the reaction SiI3OH* → SiI3* + OH* on Mo/Si-terminated tetragonal MoSi2(110)
functional: rev-vdW-DF2
remark: not checked against measurements
reaction energy E_rxn, non-interacting separate adsorbates: 0.01 eV

reaction cyclo[C(CH3)(CHC(CH3)(O))OSi]* → SiC(CH3)(CHC(CH3)(O))(O)* on Rh(100)
functional: optB88-vdW//rev-vdW-DF2
remark: not checked against measurements
reaction energy E_rxn, non-interacting separate adsorbates: 1.79 eV

reaction Al(iPr-amd)Cl2* → Al(iPr-amd)Cl* + Cl* on Al-terminated NiAl(100), iPr-amd: N,N'-diisopropylacetamidinate
functional: rev-vdW-DF2
remark: this method puts whole depositions too far uphill
reaction energy E_rxn, non-interacting separate adsorbates: -0.42 eV

dissociation step *Ru(CH3)Cl3 → *RuCl3 + *CH3 on the (110) facet of RuAl terminated by both Al and Ru
functional: RPBE//rev-vdW-DF2
remark: this method puts whole depositions too far uphill
reaction energy E_rxn, non-interacting separate adsorbates: 0.57 eV

elementary step CCCHCHCO* + * → CHCHCC* + CO* on Ir(100)
functional: r²SCAN+rVV10//rev-vdW-DF2
remark: not checked against measurements
reaction energy E_rxn, non-interacting separate adsorbates: -1.01 eV

the reaction CH3N(CH3)CHCH2* → N(CH3)2* + CH2CH* on Ni/Si-terminated NiSi(010) (axes b < a < c)
functional: optB88-vdW//rev-vdW-DF2
remark: not checked against measurements
reaction energy E_rxn, non-interacting separate adsorbates: -0.34 eV

(110) surface of germanium with one F atop every top-layer Ge atom, etch step (*Ge)(*GeF)GeF2 + H(g) → (*GeF)GeHF2 + *Ge• (H• breaking the Ge-Ge back bond; once the site has reacted with 1 F2), 1.36 nm² surface cell
functional: HSE06-D3(BJ)//r²SCAN+rVV10
remark: not checked against measurements
energy of the product relative to the separated reactants: -1.98 eV

reaction Hf(CH3O)(MeCp)2N* + H* → Hf(MeCp)2N* + CH3OH* on Hf/N-terminated HfN(100)
functional: RPBE//rev-vdW-DF2
remark: this method puts whole depositions too far uphill; an adsorbate's ring lies on the surface, and has nearly left its metal
reaction energy E_rxn, non-interacting separate adsorbates: 1.99 eV

amorphous SiO2 of ordinary density, built by bond switching, reaction Si-O + HCl → Si-Cl + H-O of one molecule with one Si-O bond, at one 1.62 Å bond picked for a low transition state, with the attacked Si bonded to 4 O, and the leaving O to 2 Si at an angle of 122° to the bond
functional: r²SCAN on r²SCAN+rVV10 geometries
remark: the same calculation in r2SCAN+rVV10 missed its lab check on reaction energies; the glass is a bond-switching model; the attacked bond doesn't fully break
product-state energy with the free molecule plus empty glass as the zero of energy (negative = more stable): 0.47 eV

loss of one O atom from adsorbed CCHCH2O to the Pt(111) surface, leaving CH2CHC* and O*
functional: optB88-vdW//rev-vdW-DF2
remark: not checked against measurements
reaction energy E_rxn, non-interacting separate adsorbates: -0.09 eV

reaction Al(Me-amd)(C2H5)* → Al(Me-amd)* + C2H5* on Al-terminated Ni2Al3(10-11), Me-amd: N,N'-dimethylacetamidinate
functional: rev-vdW-DF2
remark: this method puts whole depositions too far uphill
reaction energy E_rxn, non-interacting separate adsorbates: 0.15 eV